Simulation summary

rhombohedral Sc3In3AlN7 [R3m] by PBEsol -> calculated energy gap 1.09 eV
alpha-AuTi3 by MS-B86bl -> calculated energy gap 0.00 eV [measured: AuTi3 (A15, Pm-3n): band gap 0 eV (a metal, no gap)]
monoclinic Ga2AlSb3 [Cm] by AM05 -> calculated energy gap 0.21 eV
orthorhombic Fr3CsBr4I4 [Amm2] by DSH -> calculated energy gap 3.47 eV